DFT results

According to r2SCAN, triclinic K2NaCa2TiSi7O20H (space group P-1) has a ΔHf of -3.0 eV per atom.
At the r²SCAN+rVV10 level, SrLaAuTeSe2 (space group Cmcm) shows a ΔHf of -1.6 eV per atom.
According to r2SCAN, hexagonal Al2Cu4ZrCa (space group P-6m2) has a ΔHf of -0.3 eV per atom.
According to r2SCAN, cubic BiRbCs2F6 (space group Fm-3m) has a ΔHf of -2.8 eV per atom.
When Au3Cu (phase not stated) is measured, the formation enthalpy is -16.1 kJ/mol (298 K). According to r2SCAN, tetragonal Au3Cu (space group P4/mmm) has a ΔHf of 0.0 eV per atom.
At the r2SCAN level, ZrNiAs (space group P63/mmc) shows a ΔHf of -1.0 eV per atom.
According to r2SCAN, monoclinic Zn4PdIr (space group C2/m) has a ΔHf of -0.3 eV per atom.
At the r2SCAN level, orthorhombic AuCu2Pt5 (space group Pbam) shows a ΔHf of -0.1 eV per atom.
At the r²SCAN+U level, trigonal Cr2GaBaO8 (space group P-3) shows a ΔHf of -2.1 eV per atom.
Experimentally, GeO2 (phase not stated) has a formation enthalpy of -580 kJ/mol (298 K). At the r2SCAN level, rhombohedral GeO2 (space group R32) shows a ΔHf of -1.7 eV per atom.
At the r2SCAN level, rhombohedral InZn8Y3 (space group R3m) shows a ΔHf of -0.3 eV per atom.
At the r2SCAN level, tetragonal ZnAu5Cu4 (space group P4/mmm) shows a ΔHf of -0.1 eV per atom.
According to r2SCAN, orthorhombic Sn4Pt2CaSr (space group Amm2) has a ΔHf of -0.8 eV per atom.
At the r2SCAN level, tetragonal SnInAu2Ba (space group P4/nmm) shows a ΔHf of -0.6 eV per atom.
According to r2SCAN, Mg2PdAu (space group Fm-3m) has a ΔHf of -0.7 eV per atom.
According to r²SCAN+rVV10, SrGa2Br4 (space group C2/m) has a ΔHf of -1.3 eV per atom.
According to r²SCAN+U, trigonal MnZnAsO6 (space group P-31c) has a ΔHf of -1.5 eV per atom.
At the r2SCAN level, orthorhombic Ag3CuLa3 (space group Imm2) shows a ΔHf of -0.2 eV per atom.
At the r²SCAN+U+rVV10 level, tetragonal Mn2Rb3Br2Cl5 (space group I4/mmm) shows a ΔHf of -1.9 eV per atom.
At the r²SCAN+U level, rhombohedral Fe3CuNa3O8 (space group R-3m) shows a ΔHf of -1.5 eV per atom.
At the r2SCAN level, hexagonal GaCuLa (space group P6_3/mmc) shows a ΔHf of -0.5 eV per atom.
According to r2SCAN, cubic CrNa6H8 (space group Fm-3m) has a ΔHf of -0.2 eV per atom.
At the r²SCAN+rVV10 level, tetragonal BiY2 (space group I4/mmm) shows a ΔHf of -0.8 eV per atom.
According to r2SCAN, tetragonal Zn5AgSc4 (space group P4/mmm) has a ΔHf of -0.3 eV per atom.
According to r2SCAN, CaP4O11 (space group P21/c) has a ΔHf of -2.5 eV per atom.
According to r2SCAN, tetragonal InSr4O5 (space group I4) has a ΔHf of -2.6 eV per atom.
At the r2SCAN level, orthorhombic ZnV3C (space group Cmcm) shows a ΔHf of -0.3 eV per atom.
According to r²SCAN+rVV10, monoclinic C4H9Cl3Sn (space group P2_1/m) has a ΔHf of -0.4 eV per atom.
At the r²SCAN+rVV10 level, triclinic Np2NaKBr8 (space group P-1) shows a ΔHf of -1.9 eV per atom.
According to r²SCAN+U, K4Cu3CdF12 (space group Im-3m) has a ΔHf of -2.5 eV per atom.
According to r²SCAN+rVV10, rhombohedral PuTlBr6 (space group R-3) has a ΔHf of -1.2 eV per atom.
According to r2SCAN, orthorhombic Fe2Y3Ge3 (space group Cmcm) has a ΔHf of -0.7 eV per atom.